Computed values

| Formula | Space group | System | Functional | Remark | Thermopower at 600 K for a doping level of 1e+18 cm⁻³ [uV/K] | Thermopower at 600 K for a doping level of 1e+19 cm⁻³ [uV/K] | Thermopower at 600 K for a doping level of 1e+20 cm⁻³ [uV/K] |
|---|---|---|---|---|---|---|---|
| CaSr2AsN | Imma | conduction electrons | r2SCAN+SOC | The undoped crystal's own electrons and holes change the coefficient by 10 μV/K or more up to 10¹⁸ per cm³ at 900 K, and the second set's often at heavier doping and lower temperature too. Those values hang on the gap, and on giving electrons and holes the same relaxation time. r2SCAN usually makes a gap too narrow. HSE06 gives these bands a gap of 1.09 eV | -421 | -232 | -96 |